a-InGaZnO4 (cooling rate 3 K/ps), Zn atom (bonded to 4 O at 1.89 to 2.04 Å), defect-free, melt-quenched sample 4 | LAK on r2SCAN geometries (remark: such values missed their lab check; a learned potential made the glass) | C_Q(⁶⁷Zn): 20.3 MHz